Computed values

Compound; Symmetry; Case; experiment; Method; Calculated band gap [eV]
Al2 Hf1 Sc4; R-3m; (10-11)-oriented surface, 12.3 Å slab; -; DFT-HSE06; 0.00
alpha-MnS; Fm-3m; -; -; DFT-r2SCAN; 0.00
Ge1 La1 Rh1; C2/m; (001)-oriented surface, 10.4 Å slab; -; DFT-HSE06; 0.00
As2 Ni2 U1; P4/nmm; (100)-oriented surface, 8.3 Å slab; -; DFT-HSE06; 0.00
rubidium pentafluoroantimonate; Cmcm; (001)-oriented surface, 16.9 Å slab; -; HISS+SOC; 6.13
Fe7 Si1; I4/mmm; (100)-oriented surface, 5.9 Å slab; -; DFT-HSE06; 0.00
zinc oxide; I4/m; (110)-oriented surface, 5.8 Å slab; bulk ZnO (P63mc): band gap = 3.3 eV (298 K); WC; 1.65
Ge1 In2 S1; I-42d; (110)-oriented surface, 6.3 Å slab; -; DFT-HSE06; 1.02
Ag1 Pt2 Zn2; P4/mbm; -; -; DFT-HSE06; 0.00
B8 aluminum phosphide; -; (11-20)-oriented surface, 10.7 Å slab; bulk AlP (phase not stated): band gap = 2.45 eV (approximate); DFT-PBEsol; 0.00
Au3 Pd1 Sr4 Zn4; Pm; -; -; DFT (LDA); 0.00
Nb5 Ta1 W2; I4/mmm; -; -; r²SCAN+SOC; 0.00